{"compound": "AgBr3", "space_group": "R-3m", "method": "BEEF-vdW", "remark": "without LO-TO splitting", "highest phonon wavenumber at q = 0 (without LO–TO splitting) [cm-1]": 161}
{"compound": "Ca4SiGe", "space_group": "R-3m", "method": "PBEsol", "remark": "without LO-TO splitting", "highest phonon wavenumber at q = 0 (without LO–TO splitting) [cm-1]": 231}
{"compound": "Zn3Hg2Cd3S8", "space_group": "P3m1", "system": "external pressure of 3 GPa", "method": "PET-MAD-S 1.6+D3(BJ) (machine-learned potential)", "remark": "without LO-TO splitting", "highest phonon wavenumber at q = 0 (without LO–TO splitting) [cm-1]": 360}
{"compound": "Ga3CuAs2Se2", "space_group": "P-4m2", "system": "external pressure of 4.5 GPa", "method": "r2SCAN", "remark": "without LO-TO splitting", "highest phonon wavenumber at q = 0 (without LO–TO splitting) [cm-1]": 294}
{"compound": "HfNa2TeO6", "space_group": "R-3", "method": "HSE06", "remark": "without LO-TO splitting", "highest phonon wavenumber at q = 0 (without LO–TO splitting) [cm-1]": 885}
{"compound": "Pt4Cu", "space_group": "I4/m", "method": "r2SCAN", "remark": "without LO-TO splitting", "highest phonon wavenumber at q = 0 (without LO–TO splitting) [cm-1]": 182}
{"compound": "LaCuSrSe3", "space_group": "P21/m", "method": "PBEsol", "remark": "without LO-TO splitting", "highest phonon wavenumber at q = 0 (without LO–TO splitting) [cm-1]": 193}
{"compound": "InGaSSe2", "space_group": "Cc", "system": "-1% biaxial strain in the (010) plane", "method": "r2SCAN", "remark": "without LO-TO splitting", "highest phonon wavenumber at q = 0 (without LO–TO splitting) [cm-1]": 382}